First-principles data

monoclinic Cs2KRbPt2C4 (space group #8) was studied in r²SCAN, where its alloy formation enthalpy from the P3m1 parent compounds CsRbPtC2 and CsKPtC2 equals -0.139 meV per atom.